Calculated properties

1. amorphous InGaZnO₄, Zn atom (bonded to 4 O at 1.86 to 2.11 Å), quenched, defect-free, sample ID 7: r2SCAN with semicore states (remark: such values missed their lab check; a learned potential made the glass) C_Q(⁶⁷Zn) -29.6 MHz
2. amorphous In-Zn-O with In:Zn = 1:3, Zn atom (bonded to 4 O at 1.89 to 2.08 Å), quenched, defect-free, sample ID 3: r²SCAN (remark: such values missed their lab check; a learned potential made the glass) C_Q(⁶⁷Zn) 20.9 MHz, EFG asymmetry parameter η 0.75